According to HISS, CrRaS2 (space group P4/nmm, no. 129) has a magnetic moment of 1.00 μB/atom.
At the LDA (VWN) level, EuGe3 (space group P63/mmc) shows a magnetic moment of 1.69 μB/atom.
At the r²SCAN level, Ni3Co2Fe3Mn2 (space group P4/mmm, no. 123) shows a magnetic moment of 1.97 μB/atom.
At the r²SCAN level, NiCaO2 (space group P4/mmm, no. 123) shows a magnetic moment of 0.15 μB/atom.
At the HSE level, CaReF6 (space group R-3) shows a magnetic moment of 0.38 μB/atom.
At the r²SCAN level, NpOSe (space group P4/nmm, no. 129) (uniaxial strain ∥ [100]: +0.8%) (remark: doubtful: the cells may be in different spin or electronic states, so their differences needn't come from the stated change) shows a magnetic moment of 1.00 μB/atom.
According to r²SCAN, CuNi9Fe2 (space group P4/mmm, no. 123) has a magnetic moment of 0.99 μB/atom.
According to r²SCAN, Co6PdPt5 (space group Immm, no. 71) (+2.4% biaxial strain parallel to (001)) has a magnetic moment of 1.23 μB/atom.
According to r²SCAN, Na2AlNiO4 (space group P2/m) (remark: not the ground state) has a magnetic moment of 0.00 μB/atom.
According to GGA-PBEsol, NpFe2Si2 (space group I4/mmm) (+4.5% biaxial strain in the (001) plane) has a magnetic moment of 0.55 μB/atom.
At the r2SCANh level, weberite-type NbGd3O7 (space group C2221, no. 20) shows a magnetic moment of 1.91 μB/atom.
According to HSE, TiMn2ZnO6 (space group R3, no. 146) (+0.75% biaxial strain parallel to (0001)) has a magnetic moment of 0.20 μB/atom.
At the GGA-PBEsol level, Ni7Co5 (space group C2/m, no. 12) shows a magnetic moment of 1.06 μB/atom.
According to GGA-PBEsol, Ti2Co3Si (space group P-3m1, no. 164) has a magnetic moment of 0.43 μB/atom.
At the r²SCAN level, Pt3Rh2Fe (space group P3m1, no. 156) shows a magnetic moment of 0.83 μB/atom.
At the GGA-PBEsol level, Mo3Co3Ag (space group R3m) (at 8 GPa) shows a magnetic moment of 0.24 μB/atom.
According to GGA-PBEsol, BiDySr2O6 (space group Fm-3m, no. 225) (external pressure of 4 GPa) has a magnetic moment of 0.50 μB/atom.
According to TASK, Rh2PuSi2 (space group I4/mmm, no. 139) ((100) in-plane biaxial strain of +3%, no out-of-plane cell relaxation) (remark: not the ground state) has a magnetic moment of 1.16 μB/atom.
According to rMS-RPBEl, AlMn3Ta2 (space group P4/mmm, no. 123) (-2.4% biaxial strain parallel to (110)) has a magnetic moment of 0.28 μB/atom.
At the GGA-PBEsol level, NbTaCr2C4 (space group R3m, no. 160) (30% unlike-species pairs, R3m ordering) shows a magnetic moment of 0.35 μB/atom.
At the r²SCAN level, D03-ordered triiron aluminide (-2% biaxial strain parallel to (111)) shows a magnetic moment of 1.82 μB/atom. Experiment gives unstrained Fe3Al (Fm-3m) a saturation moment per atom of 1.3 μB.
According to HSE12s, Ni4Pt3Mn (space group P4/mmm, no. 123) (-1% biaxial strain parallel to (001)) (remark: not the ground state) has a magnetic moment of 1.20 μB/atom.
According to WC, Pd6CrHf (space group P4/mmm, no. 123) has a magnetic moment of 0.35 μB/atom.
According to rev-vdW-DF2, GaAlZnCoSc4 (space group R3m, no. 160) has a magnetic moment of 0.08 μB/atom.
At the r²SCAN level, GaCo8 (space group I4/mmm, no. 139) shows a magnetic moment of 1.54 μB/atom.
At the r²SCAN level, AgFe2SbTe4 (space group Aem2) (-1.2% biaxial strain in the (001) plane) (remark: doubtful: it relaxed to a cell whose proportions differ from the given one's by over 8%) shows a magnetic moment of 0.00 μB/atom.
At the r²SCAN level, Ag2V3TiZr6 (space group I4mm, no. 107) (remark: doubtful) shows a magnetic moment of 0.38 μB/atom.
At the LDA level, Al3Co3MoTa (space group Pmm2, no. 25) shows a magnetic moment of 0.21 μB/atom.
According to mBEEF, Mn2BaNP (space group Cmcm, no. 63) (external pressure of 2.5 GPa) (remark: not the ground state; doubtful: the result may owe much to the strain of another method's geometry) has a magnetic moment of 0.96 μB/atom.
According to B3PW91, MnMg4STe4 (space group I-4, no. 82) has a magnetic moment of 0.50 μB/atom.
At the SCAN level, AlB2-type manganese diboride (remark: not the ground state) shows a magnetic moment of 0.92 μB/atom. Experiment gives it a saturation moment per atom of 0.0833 μB (AlB2 type, bulk magnetic measurements).
At the MS-PBEl level, FeCoPt2Ni2 (space group P-6m2) (at 6 GPa) shows a magnetic moment of 1.18 μB/atom.